Simulation summary

Task: estimate the AM05 result for ScLaSe₂ (space group R-3m, #166) (on the lattice of YScSe2).
Answer: D(E) averaged from about 0.2 eV below to about 0.2 eV above E_F 0.521 states/eV per atom and mean Fermi velocity ⟨v_F⟩ 6.258 10⁵ m/s

Q: What does r²SCAN give for full-Heusler Ru₂TiGe (+5.4% shear strain between [110] and [001])?
A: The D(E) averaged from about 0.2 eV below to about 0.2 eV above E_F is 0.045 states/eV per atom, the total energy per atom referenced to zero strain is 15.76 meV per atom and the shear stress σ_s is 6.826 GPa.